Simulation summary

We ran HSE06 on the Al_Si-Cu_i complex in low quartz (silicon(IV) oxide) (charge -1, spin 1/2, about C2 symmetry, nucleus: Cu with 2 O at 2.07 Å and 1 Si at 2.30 Å, part of the defect and with the most spin) (remark: transition-metal guests' couplings missed their lab check; this charge is never the stable one; the orbital term is left out, and may be large) and found that its axial ⁶³Cu hyperfine coupling b (A∥ = a + 2b) is 42.1 MHz.